m-hafnium dioxide, Nb_Hf-Zr_Hf pair, charge 0, spin 1/2, about C1 symmetry, nucleus: Hf with 7 O at 2.04 to 2.24 Å, 3.41 Å from the atom with the most spin
functional: DD-PBE0 on HSE06 geometries
remark: hardly checked against measurements for such a metal; the isotropic part lacks core polarization
isotropic ¹⁷⁷Hf hyperfine coupling a: 20.3 MHz
axial ¹⁷⁷Hf hyperfine coupling b (A∥ = a + 2b): 0.47 MHz